DFT results

As measured, Ge (Fd-3m) has a vacancy formation energy of 192.9 kJ/mol.
Task: estimate the vdW-DF-cx result for a neutral Ge vacancy in hexagonal-diamond Ge (space group P63/mmc) (48-atom cell, from the pure elements) (remark: doubtful: it includes the strain energy of another functional's geometry).
Answer: formation energy 1.6 eV

Task: estimate the DFT (PBEsol) result for a Ge substitutional on Sn (4-fold site) in hexagonal BaSn<sub>5</sub> (space group P6/mmm) (6.67% Ge).
Answer: density of states within about 0.4 eV of the Fermi level 0.476 states/eV per atom

Q: What does DFT (PBE) give for a (11-20) slab of hexagonal Ba<sub>2</sub>PtAuAs<sub>2</sub> (space group P-6m2) (6.7 Å film)?
A: The surface energy is 0.7 J/m2.

Task: estimate the PW91 result for Ge substituting for P in Li2PNO2 (space group Cmc21) (1 in 6) (remark: doubtful: it includes the strain energy of another functional's geometry).
Answer: substitution energy 4.5 eV

Q: What does PET-OMAD-S (machine-learned potential) give for a (11-20) slab of trigonal ordered Cd<sub>0.5</sub>Zn<sub>0.5</sub>S (space group P3m1) (5.9 Å film)?
A: The surface energy is 0.4 J/m2.

Task: estimate the DFT (PBEsol) result for a neutral Cd vacancy in wurtzite CdTe (36-atom cell) (remark: doubtful).
Answer: net spin moment of the cell 0.457 μB and largest spin moment on one atom 0.038 μB

Experiment gives ZrS2 (C6, P-3m1) a band gap of 1.68 eV (indirect).
Task: estimate the HSE03 result for monoclinic ZrS<sub>2</sub> (space group P2<sub>1</sub>/c).
Answer: calculated widest gap near the Fermi level 1.121 eV and calculated gap between filled and empty levels 1.121 eV

In experiments on InSb (zincblende, F-43m), the electron affinity is 4.59 eV (298 K).
Q: What does WC give for a (11-20) slab of wurtzite InSb (6.9 Å film)?
A: The electron affinity is 4.1 eV.

Q: What does DFT (PBEsol) give for trigonal InGaBP<sub>3</sub> (space group P3m1) (remark: doubtful: the gap is so narrow that the bands may be inverted)?
A: The hole mass (harmonic mean over directions) is 0.190 m_e.

Q: What does PBE+rVV10L give for a (110) slab of cubic Li<sub>2</sub>AuGa (space group F-43m) (4.4 Å film)?
A: The density of states within about 0.2 eV of the Fermi level is 0.237 states/eV per atom.

Q: What does DFT (r2SCAN) give for a film with its surfaces parallel to the (100) planes of NiPt (about 9 Å thick ({111} on the underlying cubic axes), with Ru for the outermost Pt)?
A: The net magnetic moment is 1.0 μB/atom.

Q: What does DFT (r2SCAN) give for a P substitutional on S (site 1 of 3) in trigonal Cd<sub>5</sub>BeS<sub>3</sub>Se<sub>3</sub> (space group P3m1) (1 in 12)?
A: The substitution energy is 2.4 eV.